First-principles data

* rhombohedral Mg6SeTe5 (#146), ε_biax = +3% in the (10-10) plane: r²SCAN computed electronic band gap 2.6 eV
* InAlP2 (P-4m2): r²SCAN computed electronic band gap 1.8 eV [experiment: Al0.5In0.5P (alloy, F-43m): smallest direct gap 2.61 eV (film, 6e+17 carriers per cm³, p-type cladding layer in laser structure, photoreflectance)]
* Tl2ZrF6 (P-3m1), at 7.5 GPa: HSE computed electronic band gap 5.7 eV
* triclinic AlGaMgS2SeTe (#1), ε_biax = +0.8% in the (001) plane: r²SCAN+SOC computed electronic band gap 2.5 eV
* Sc2RuIr (Fm-3m): r²SCAN computed electronic band gap 0.0 eV
* Mo3N2 (R-3m): GGA-PBEsol computed electronic band gap 0.0 eV
* Al3GaPAsSb2 (Amm2): HSE computed electronic band gap 1.0 eV
* tetragonal CsF4TlZn (#107): HSE computed electronic band gap 5.5 eV